ordered Cd$_{0.5}$Zn$_{0.5}$SiAs$_2$ [I$\bar{4}$, no. 82] was studied in r2SCAN+rVV10, where its magnetic moment per atom equals 0.00 μB per atom. The (110) surface of fluorite-type SrCl$_2$ was studied in r2SCAN+rVV10, where its surface energy per unit area equals 0.39 J/m². Within DFT-r2SCAN, Ca$_3$FeO$_6$ [R$\bar{3}$, no. 148] is found to have a magnetic moment per atom of 0.40 μB per atom. Within DFT-r2SCAN, Pb2TeS [R-3m] is found to have an E$_{form}$ of -0.56 eV per atom.